According to r2SCAN+rVV10//rev-vdW-DF2, an adlayer of CHC on Mo(321) (1.11 nm² cell) has a mean formation energy per adsorbate (0.9 per nm², against CH4(g) and H2(g)) of 1.26 eV, a mean formation energy per adsorbate (2.7 per nm², against CH4(g) and H2(g)) of 1.11 eV, a mean formation energy per adsorbate (3.6 per nm², against CH4(g) and H2(g)) of 1.16 eV, a mean formation energy per adsorbate (4.5 per nm², against CH4(g) and H2(g)) of 1.16 eV, a mean formation energy per adsorbate (5.4 per nm², against CH4(g) and H2(g)) of 1.20 eV and a mean formation energy per adsorbate (7.2 per nm², against CH4(g) and H2(g)) of 1.67 eV. According to HSE06-D3(BJ) on r2SCAN+rVV10 geometries, the HfS2/HfS2 bilayer in AbC CbA registry with the top layer rotated in plane by 180° (anion sites in capitals, lowest plane first, at a biaxial strain of -4%) (remark: not checked against measurements; sensitive to the layer spacing, which this method didn't relax) has an energy relative to AbC AcB stacking of 94.96 meV per unit cell. According to HSE06 on r2SCAN+rVV10 geometries, Pca2₁ Hf0.5Zr0.5O2 with Lu on 12.5% and Nb on 12.5% of the cation sites (zero stress, single Hf12Zr12Lu4Nb4O64 SQS, homogeneous polarization switching via the tetragonal phase) has a calculated band gap (at the transition state) of 4.71 eV. According to DFT-r2SCAN, fluorine interstitial defect in a-Ga-Zn-O, Ga/Zn = 2/1 (site where it relaxes to a fluoride ion in charge state -1, F coordinated to two Ga atoms at 1.84 and 2.22 Å, E_F at the CBM, relative to ½F2) (remark: a learned potential made the glass; not checked against measurements; one site in one model) has a formation energy (charge -1) of -3.37 eV. According to ωB97M-V//r2SCAN+rVV10, SiMeCl3 adsorbed on α-quartz SiO2(0001) with 9.7 geminal silanols per nm² (coverage 0.70 per nm², intact) (remark: the same calculation in r2SCAN+rVV10 missed its lab check) has an adsorption energy (negative if bound) of -0.41 eV. At the r2SCAN ΔSCF level, an In atom (neighbours O at 2.14, 2.15, 2.17, 2.20 and 2.20 Å; nearest metal In at 3.12 Å; 2.14 Å from the defect) at an O vacancy (charge +2; the missing O was bonded to 3 In; nearest metals In at 2.1 Å, In at 2.5 Å, In at 3.3 Å, In at 3.4 Å and In at 3.5 Å) in In2O3 (amorphous) (remark: not checked against measurements; a learned potential made the glass; includes a lasting rearrangement of the glass; without the cell's charged background, about 0.2 eV higher per unit of positive charge) shows a core-level In 3d binding-energy shift (relative to its element's mean in the defect-free film) of 0.68 eV. At the r2SCAN+rVV10 on rev-vdW-DF2 geometries level, an ordered monolayer of the silanetriol C11H26O4Si (O-H* + R-Si(OH)3 → O-Si(OH)2R* + H2O, R = 11-hydroxyundecyl) on β-Si3N4(0001) with 6.0 OH and 6.0 NH per nm² (4 molecules per nm², 2 per cell) (remark: this kind of calculation missed its lab check; such changes were mostly too negative; the silanes aren't cross-linked) shows a change in work function on coating (the step in the vacuum level, with no band bending) of -1.02 eV. According to transition-state theory on optB88-vdW//r2SCAN+rVV10 (no better than guessing on published processes), the initial uptake of tetrakis(dimethylamido)hafnium after the inhibitor bis(dimethylamino)dimethylsilane (100 Pa; a full layer wherever it stays) on bare Co(0001) versus amorphous HfO2 with 6.7 OH per nm² (precursor at 10 Pa) (remark: r2SCAN+rVV10 missed its lab check on sticking probabilities; first steps on ideal surfaces, not a film's selectivity; one patch of a glass that a learned potential made; the limits are for a further step that takes 1 s or no time; this approach missed its lab check on selectivity; uptake on Co(0001) may be too high; uptake on HfO2 is rough) has a lower limit of log10 of the uptake rate on Co(0001) over that on HfO2 (150 °C) of 7.1 and a upper limit of log10 of the uptake rate on Co(0001) over that on HfO2 (150 °C) of 14.0. At the rev-vdW-DF2 level, the dissociation of adsorbed CH2OH into adsorbed CHOH and adsorbed H on the Si-terminated (021) surface of C49-TiSi2 (indexed with a < c < b) (remark: not checked against measurements) shows a reaction energy (each species adsorbed separately) of 0.61 eV. According to r2SCAN ΔSCF on r2SCAN+rVV10 geometries, a B atom (bonded to 3 Cl, and to O of the surface) of intact adsorbed BCl3 on hydroxylated α-Al2O3(0001) slab carrying 15.3 bridging OH groups per square nanometer of surface (coverage 0.73 × 10¹⁴ cm⁻²) (remark: its lab check passed, but had no case like this; a bond of the surface opens) has a core-level B 1s binding energy (from the vacuum level of the adsorbate-free surface, calibrated to one measured line) of 197.41 eV. According to optB88-vdW//rev-vdW-DF2, the dissociation of Ru(TMM)(CO)* into Ru(CO)* and TMM* on Ru(10-11) (tmm: trimethylenemethane) (remark: the same calculation in rev-vdW-DF2 missed its lab check; no saddle was found on the path) has an energy of the proposed path's top above the adsorbed reactant of 0.66 eV. According to PBEsol + dilute-defect thermodynamics with r2SCAN vibrations, the point defect Si_W in W5Si3 (pentatungsten trisilicide) (I4/mcm) (Wyckoff multiplicity 4, site symmetry -42m) (remark: not checked against measurements) has a log10 of the equilibrium concentration per lattice site at 400 °C (stoichiometric crystal) of -8.7, a log10 of the equilibrium concentration per lattice site at 400 °C (0.2 at.% excess Si) of -2.8 and a log10 of the equilibrium concentration per lattice site at 400 °C (0.2 at.% excess W) of -11.7. At the r2SCAN+rVV10 level, polar o-HfO2 with 18.8% of the cations replaced by Dy and 4.69% of the O sites left vacant as compensation (fully relaxed Hf26Dy6O61 supercell, one special quasi-random structure) (remark: not checked against measurements; the polar phase is strongly distorted) shows a mean optical permittivity of 4.57. At the scalar-relativistic MP2 level, an isolated neutral Fe–Cu atom pair (lowest-lying state found, central collision (b = 0), energy in the centre-of-mass frame) (remark: not checked against measurements; less sure, as one determinant describes the pair poorly) shows a distance of closest approach (at 100 eV) of 0.944 Å. According to r2SCAN-D4//rev-vdW-DF2, solid In(CH2tBu)2(acac) (CH2tBu has SMILES CC(C)(C)[CH2-]) (molecular crystal, space group P-1, 2 formula units per primitive cell) (remark: the same calculation in rev-vdW-DF2 missed its lab check on differences between like compounds) has a static sublimation energy (no vibrations) of 113.0 kJ/mol, a sublimation enthalpy at 298 K of 108.1 kJ/mol and a D4 dispersion part of the static sublimation energy of 70.9 kJ/mol. According to DFT-r2SCAN, F on O's site in monoclinic HfO2 (P21/c) (in its lowest form at each charge) (remark: not checked against measurements) has a relaxation volume (charge +1, Fermi level at the valence band top) of -0.3 Å³, a relaxation volume (charge +1, Fermi level at the conduction band bottom) of 0.6 Å³, a slope of the formation energy with tensile biaxial strain in the (001) plane (charge +1, Fermi level at the valence band top) of 11 meV/% and a slope of the formation energy with tensile strain under uniaxial stress along [100] (charge +1, Fermi level at the valence band top) of 30 meV/%. At the scalar-relativistic ωB97M-V level, an isolated neutral I–Au atom pair (lowest electronic state found, relative to the separated-atom limit) (remark: not checked against measurements) shows an interaction energy (1.5 Å apart) of 36.30 eV, an interaction energy (1.6 Å apart) of 22.52 eV, an interaction energy (1.8 Å apart) of 7.441 eV, an interaction energy (2 Å apart) of 0.957 eV, an interaction energy (2.2 Å apart) of -1.635 eV and an interaction energy (2.4 Å apart) of -2.448 eV. According to ωB97M-V//PBE0-D3(BJ), the gas-phase reaction Ru(thd)2(CO)2 + NH3 → Ru(NH2)(thd)(CO)2 + Hthd (thd: 2,2,6,6-tetramethyl-3,5-heptanedionato) (remark: not checked against measurements) has a reaction enthalpy at 298 K of 156.7 kJ/mol, a Gibbs energy of reaction at 298 K and 1 bar of 136 kJ/mol, a Gibbs energy of reaction at 500 K and 1 bar of 121 kJ/mol and a Gibbs energy of reaction at 700 K and 1 bar of 105 kJ/mol. According to DFT-r2SCAN, substitutional Cl on Si sites at the Σ11 (113)[1-10] symmetric tilt grain boundary of fluorite-type NiSi2 (1 solute atom per 0.72 nm²) (remark: not checked against measurements) has a segregation energy from a substitutional site in bulk NiSi2 (negative if bound) (most stable site) of -1.93 eV. According to RPBE//r2SCAN+rVV10, the reaction PH2* + H* → PH* + H2(g) (elimination from an adsorbed fragment; the group's H leaves with the other site's H) at the two atoms of one dimer (Ge-PH2 and Ge-H) on otherwise H-covered Si(001)-2×1 (2.36 nm² cell) (remark: not checked against measurements; its electronic state is in doubt; the path's product lies well above the lowest) has a reaction energy (to the separated products) of 1.84 eV and a desorption energy of the gaseous product of -0.02 eV. According to DFT-HSE06, an As vacancy near the interface of Al2O3 on cation-terminated In0.5Ga0.5As(001) (7.9 Å into the In0.5Ga0.5As from interface 2, the lower cation-terminated (001) face of In0.5Ga0.5As against Al2O3, at a site bonded to 2 Ga + 2 In) (remark: one site in one model; one charge is only metastable; this method missed its lab check) has a vertical level above valence band of In0.5Ga0.5As (charge +1 to 0) of 1.12 eV, a relaxation energy after the vertical transition (charge +1 to 0) of 0.35 eV, a vertical level above valence band of In0.5Ga0.5As (charge 0 to +1) of 0.29 eV, a relaxation energy after the vertical transition (charge 0 to +1) of 0.47 eV and a mass-weighted displacement ΔQ between the charge states (+1/0) of 7.1 amu^½ Å. According to harmonic transition-state theory on optB88-vdW//rev-vdW-DF2, the reaction AlH2(acac)* → AlH2* + acac* on Ir(111) (acac: acetylacetonate) (remark: the same calculation in rev-vdW-DF2 missed its lab check on barriers; the path may rise further; the barrier may be far too high, as the path may not begin at the reactant's lowest pose; only an estimate, as no saddle converged) has a log10 of the reaction probability per collision from the gas (300 °C) of -4.5. According to r2SCAN-D4/SMD//B3LYP-D4, H3PO4-promoted Si–O hydrolysis in water of Si(CH3)2(OH)-OSi(OH)3 (a cluster model of low-k organosilicate glass) (3 additional explicit H₂O, etchant at 1 mol L⁻¹, associative reaction path) (remark: this method missed its lab check) has a Gibbs energy of the reactant complex relative to the separated reactants (25 °C) of 4.2 kJ/mol, a Gibbs energy of the intermediate relative to the separated reactants (adduct, 25 °C) of 94.9 kJ/mol and a Gibbs energy of the product complex relative to the separated reactants (25 °C) of 14.6 kJ/mol. According to transition-state theory on HSE06-D3(BJ)//r2SCAN+rVV10 with a CCSD(T) cluster correction, the reaction SiH3CH3(g) + H* → SiH2CH3* + H2(g) (exchange with a surface group; the two bonds swap partners) at a surface Si atom on H-covered Si(001)-2×1 (2.36 nm² cell) (remark: not checked against measurements) has a log10 of the rate constant of crossing the barrier in s⁻¹ (from the adsorbed state, 800 °C) of -0.2. At the BEEF-vdW on rescaled rev-vdW-DF2 geometries level, Cl in place of one Si atom 0.6 Å below the Si-terminated hexagonal MoSi2(10-11) surface (Cl relaxes off the site) (remark: the same calculation in rev-vdW-DF2 missed its lab check on pure metals) shows a substitution energy (Cl taken from gaseous HCl minus ½ H2, Si returned to solid Si) of -0.12 eV and a segregation energy (from the like site 4.5 Å deep, negative if this site is favored) of -4.66 eV. At the r2SCAN+rVV10 level, the reaction Zr* + 4 F* + 2 HCl(g) → Zr vacancy + ZrF2Cl2(g) + 2 HF(g) at a top Zr atom (originally bonded to already come out onto the surface, 6.4 Å from its site, and has 6 F) on fluorinated (-111) surface of monoclinic ZrO2 with 18.0 F atoms per nm² (for a reconstructed variant of the surface, lateral cell area 1.33 nm²) (remark: this method missed its lab check on which materials etch; the surface has many rebuilt forms, and lower ones may exist; the surface is metastable, as it has a lower form) shows an overall reaction energy per atom removed of 2.92 eV. According to r2SCAN+rVV10, a top Sn atom (originally bonded to 6 F) carrying 3 Cl (the surface has 3 F fewer) on SnF4(001) slab (1.65 nm² surface cell) (remark: a state may be metastable) has a Bader charge of the Sn atom of 2.44 e, a total Bader charge of the ligands of -1.47 e, an outward displacement of the Sn atom of 0.66 Å, a length of the Sn atom's shortest bond to the surface of 2.05 Å and a number of the Sn atom's remaining bonds to the surface of 3. According to DFT-PBEsol, the (Vac_Rh–W_Rh) defect complex in fcc elemental rhodium (in the lowest-energy configuration along its migration path) (remark: a rival form or path lies close; this method missed its lab check) has a relaxation volume of -2.8 Å³. According to scalar-relativistic Hartree-Fock, an isolated neutral Hf–Pb atom pair (lowest electronic state found, classical scattering, repulsive part of the potential, vs. center-of-mass energy) (remark: not checked against measurements) has a momentum-transfer cross section (at 100 eV) of 6.06 Å², a momentum-transfer cross section (at 300 eV) of 3.88 Å², a momentum-transfer cross section (at 1000 eV) of 2.27 Å² and a momentum-transfer cross section (at 3000 eV) of 1.32 Å². At the DFT (LDA) level, wurtzite-type GaN containing Zr at 6.25% of cation sites and charge-balancing cation vacancies at 2.08% of cation sites (fully relaxed Ga44Zr3N48 supercell, one special quasi-random structure) (remark: the same calculation in r2SCAN+rVV10 missed its lab check) shows an optical permittivity perpendicular to c of 5.89 and an optical permittivity along c of 6.06. According to r2SCAN+rVV10, Pca2₁ HfO2 with Ba on 6.25% and Mo on 6.25% of the cation sites (fully relaxed Hf28Ba2Mo2O64 supercell, one special quasi-random structure) has a mean static permittivity (at fixed strain) of 27.9, a static permittivity along the long axis a (at fixed strain) of 22.3, a static permittivity along b (at fixed strain) of 31.4 and a static permittivity along the polar axis c (at fixed strain) of 30.1. According to HSE06 on r2SCAN geometries, an In atom (neighbours O at 2.02, 2.06, 2.09 and 2.10 Å; nearest metal In at 3.08 Å; 2.66 Å from the defect) at an O vacancy (charge +1; the missing O was bonded to 1 In and 2 Zn; nearest metals Zn at 1.9 Å, Zn at 2.0 Å, In at 2.7 Å, Ga at 3.6 Å and Zn at 3.6 Å) in amorphous InGaZnO4 (cooled at 270 K/ps) (remark: not checked against measurements; a learned potential made the glass; this method's Ga and In couplings were 30 to 70% too small in two measured radicals; the isotropic part lacks core polarization; this form is never the stable one in HSE06) has an isotropic ¹¹⁵In hyperfine coupling of 43.5 MHz, a principal ¹¹⁵In hyperfine value (smallest in size) of 40.1 MHz, a principal ¹¹⁵In hyperfine value (middle in size) of 41.0 MHz and a principal ¹¹⁵In hyperfine value (largest in size) of 49.3 MHz.